rev-vdW-DF2 predicts that tetragonal Zn2Ge3Cu3O8 (space group P4mm) has a magnetic moment per atom of 0.01 μB/atom. HSE06 predicts that Ba2SnMnO6 (space group P4/mmm) (remark: not the ground state) has a magnetic moment per atom of 0.30 μB/atom. LDA predicts that double perovskite strontium nickel tungstate (space group I4/m) has a magnetic moment per atom of 0.20 μB/atom. GGA-PBE predicts that La2RuAlO6 (space group P4/mmm) has a magnetic moment per atom of 0.08 μB/atom. r²SCAN predicts that Zr2Fe3Ge (space group P63/mmc) (-3.6% biaxial strain in the (0001) plane) has a magnetic moment per atom of 0.71 μB/atom. GGA-PBE predicts that Ta3Zr2CrN6 (space group P3m1) has a magnetic moment per atom of 0.20 μB/atom. AM05 predicts that cubic manganese monoselenide (space group F-43m) (antiferromagnetic order between adjacent (001) planes) has a magnetic moment per atom of 0.00 μB/atom. PBE0+D3(BJ) predicts that monoclinic TiYTa2O8 (space group C2) has a magnetic moment per atom of 0.08 μB/atom. GGA-PBEsol gives Ta2CrC3 (space group Immm) (-1% biaxial strain in the (001) plane) a magnetic moment per atom of 0.34 μB/atom. GGA-PBEsol gives monoclinic LiFeS2 (space group C2/m) (+3% (001) biaxial strain, out-of-plane dimension fixed) a magnetic moment per atom of 0.00 μB/atom. GGA-PBE predicts that tetragonal Ca2Mn2N (space group P4/mmm) has a magnetic moment per atom of 0.00 μB/atom. GGA-PBEsol predicts that rhombohedral TiCrN2 (space group R-3m) has a magnetic moment per atom of 0.51 μB/atom. LAK predicts that antiperovskite Mn3ZnC (antiferromagnetic order between adjacent (111) planes) has a magnetic moment per atom of 0.00 μB/atom. Experiment gives Mn3ZnC (perovskite, Pm-3m) a saturation moment per atom of 0.6 μB. AM05 gives orthorhombic CaFeOS (space group Cmcm) a magnetic moment per atom of 0.99 μB/atom. WC predicts that cubic Nb4FeS8 (space group F-43m) has a magnetic moment per atom of 0.32 μB/atom. GGA-PBE gives trigonal CdMn3Te4 (space group P-3m1) (4.5 GPa) a magnetic moment per atom of 0.60 μB/atom.